First-principles data

Q: What does r2SCAN meta-GGA give for Ag3PdF6 (space group P21/c, no. 14)?
A: The Ag-projected ⟨ωph⟩ is 84 cm-1, the Pd-projected ⟨ωph⟩ is 212 cm-1 and the F-projected ⟨ωph⟩ is 237 cm-1.

Task: estimate the r2SCAN+rVV10 result for C6H6N4S2 (space group P21/c, no. 14).
Answer: C-projected ⟨ωph⟩ 860 cm-1, H-projected ⟨ωph⟩ 1644 cm-1, N-projected ⟨ωph⟩ 666 cm-1 and S-projected ⟨ωph⟩ 311 cm-1

Q: What does r2SCAN+U+rVV10 give for K3VBr6 (space group R-3c, no. 167)?
A: The K-projected ⟨ωph⟩ is 106 cm-1, the V-projected ⟨ωph⟩ is 213 cm-1 and the Br-projected ⟨ωph⟩ is 97 cm-1.

Task: estimate the r2SCAN meta-GGA result for tetragonal perovskite TiSnO3 (space group P4mm, no. 99).
Answer: Ti-projected ⟨ωph⟩ 331 cm-1, Sn-projected ⟨ωph⟩ 104 cm-1 and O-projected ⟨ωph⟩ 382 cm-1

Q: What does r2SCAN+U give for Ni2GeO4 (nickel germanate) (space group Fd-3m, no. 227)?
A: The Ni-projected ⟨ωph⟩ is 237 cm-1, the Ge-projected ⟨ωph⟩ is 295 cm-1 and the O-projected ⟨ωph⟩ is 484 cm-1.

Q: What does r2SCAN meta-GGA give for La3Pd4Zn4 (space group Immm, no. 71)?
A: The La-projected ⟨ωph⟩ is 90 cm-1, the Pd-projected ⟨ωph⟩ is 99 cm-1 and the Zn-projected ⟨ωph⟩ is 131 cm-1.

Task: estimate the r2SCAN meta-GGA result for Cu2CdSnSeS3 (space group Cm, no. 8).
Answer: average phonon frequency 172 cm-1, Debye temperature from the mean phonon frequency 330 K, largest phonon band gap 34 cm-1, ZPE 32.0 meV/atom and heat capacity per unit mass at constant volume and 298 K 0.348 J/(g K)

Q: What does r2SCAN meta-GGA give for YbGa2 (space group P63/mmc, no. 194)?
A: The Yb-projected ⟨ωph⟩ is 90 cm-1 and the Ga-projected ⟨ωph⟩ is 147 cm-1.

Task: estimate the r2SCAN meta-GGA result for Ce3AlC (space group Pm-3m).
Answer: Ce-projected ⟨ωph⟩ 91 cm-1, Al-projected ⟨ωph⟩ 166 cm-1 and C-projected ⟨ωph⟩ 305 cm-1

Q: What does r2SCAN meta-GGA give for NaBa3SbO6 (space group R-3c, no. 167)?
A: The Na-projected ⟨ωph⟩ is 208 cm-1, the Ba-projected ⟨ωph⟩ is 108 cm-1, the Sb-projected ⟨ωph⟩ is 234 cm-1 and the O-projected ⟨ωph⟩ is 364 cm-1.

Task: estimate the r2SCAN meta-GGA result for Zr6FeTe2 (space group P-62m, no. 189).
Answer: Zr-projected ⟨ωph⟩ 147 cm-1, Fe-projected ⟨ωph⟩ 165 cm-1 and Te-projected ⟨ωph⟩ 141 cm-1

Task: estimate the r2SCAN meta-GGA result for ordered Mg0.5Hg0.5S (space group Cm, no. 8).
Answer: Mg-projected ⟨ωph⟩ 252 cm-1, Hg-projected ⟨ωph⟩ 57 cm-1 and S-projected ⟨ωph⟩ 236 cm-1

Task: estimate the r2SCAN meta-GGA result for Ca2ZnHfS5 (space group Cmc21, no. 36).
Answer: Ca-projected ⟨ωph⟩ 157 cm-1, Zn-projected ⟨ωph⟩ 143 cm-1, Hf-projected ⟨ωph⟩ 106 cm-1 and S-projected ⟨ωph⟩ 240 cm-1

Task: estimate the r2SCAN meta-GGA result for Ca3MoN3 (space group Cmcm, no. 63).
Answer: average phonon frequency 297 cm-1, Debye temperature from the mean phonon frequency 569 K, largest phonon band gap 112 cm-1, ZPE 55.2 meV/atom and heat capacity per unit mass at constant volume and 298 K 0.560 J/(g K)

Task: estimate the r2SCAN meta-GGA result for mayenite electride (Ca6Al7O16).
Answer: Ca-projected ⟨ωph⟩ 205 cm-1, Al-projected ⟨ωph⟩ 483 cm-1 and O-projected ⟨ωph⟩ 450 cm-1

Task: estimate the r2SCAN meta-GGA result for CuAl (space group Pmma).
Answer: Cu-projected ⟨ωph⟩ 145 cm-1 and Al-projected ⟨ωph⟩ 272 cm-1

Task: estimate the r2SCAN meta-GGA result for Na3BS3 (sodium orthothioborate) (space group C2/c, no. 15).
Answer: Na-projected ⟨ωph⟩ 146 cm-1, B-projected ⟨ωph⟩ 610 cm-1 and S-projected ⟨ωph⟩ 226 cm-1

Task: estimate the r2SCAN meta-GGA result for CaO (calcium oxide) (space group P63/mmc, no. 194).
Answer: Ca-projected ⟨ωph⟩ 245 cm-1 and O-projected ⟨ωph⟩ 358 cm-1

Q: What does r2SCAN+rVV10 give for Sr2TeSe (space group R-3m)?
A: The Sr-projected ⟨ωph⟩ is 111 cm-1, the Te-projected ⟨ωph⟩ is 95 cm-1 and the Se-projected ⟨ωph⟩ is 116 cm-1.

Q: What does r2SCAN meta-GGA give for Ho2SiO4S (space group Pbcm)?
A: The Ho-projected ⟨ωph⟩ is 128 cm-1, the Si-projected ⟨ωph⟩ is 599 cm-1, the O-projected ⟨ωph⟩ is 493 cm-1 and the S-projected ⟨ωph⟩ is 232 cm-1.

Q: What does r2SCAN meta-GGA give for YIn3S6 (space group P21/m, no. 11)?
A: The Y-projected ⟨ωph⟩ is 138 cm-1, the In-projected ⟨ωph⟩ is 113 cm-1 and the S-projected ⟨ωph⟩ is 234 cm-1.

Q: What does r2SCAN meta-GGA give for RbNb2PS10 (space group Pc, no. 7)?
A: The Rb-projected ⟨ωph⟩ is 48 cm-1, the Nb-projected ⟨ωph⟩ is 233 cm-1, the P-projected ⟨ωph⟩ is 413 cm-1 and the S-projected ⟨ωph⟩ is 262 cm-1.

Q: What does r2SCAN meta-GGA give for ilmenite-type lithium metaarsenate?
A: The Li-projected ⟨ωph⟩ is 346 cm-1, the As-projected ⟨ωph⟩ is 321 cm-1 and the O-projected ⟨ωph⟩ is 516 cm-1.

Q: What does r2SCAN meta-GGA give for EuIrAgH6 (space group F-43m, no. 216)?
A: The average phonon frequency is 752 cm-1, the Debye temperature from the mean phonon frequency is 1443 K, the largest phonon band gap is 704 cm-1, the ZPE is 139.9 meV/atom and the heat capacity per unit mass at constant volume and 298 K is 0.256 J/(g K).